Computed values

GdBiSc2O6 [P21/m] / r2SCAN / formation energy -3.2 eV/atom
NdGa2Al2 [I4/mmm] / r2SCAN / formation energy -0.5 eV/atom
BiIrSe [Pca21] / r2SCAN / formation energy -0.3 eV/atom
Pb2TeI2 [R-3m] / rev-vdW-DF2 / formation energy -0.5 eV/atom
Cr2F7 [C2/c] / r²SCAN+U / formation energy -2.8 eV/atom
CeTa4B4C [Immm] / PBE / formation energy -0.5 eV/atom
Ti2OsIr [P4/mmm] / r2SCAN / formation energy -0.8 eV/atom
LaPdAuInSb [P4/nmm] / r2SCAN / formation energy -0.9 eV/atom
Mn2NiAl [P4/mmm] / PBE / formation energy -0.2 eV/atom
MgMnAl [Imma] / r2SCAN / formation energy -0.1 eV/atom
MgMnFeCl6 [Pnn2] / r²SCAN+U / formation energy -1.6 eV/atom
NaB2F7 [P21212] / PBE / formation energy -2.9 eV/atom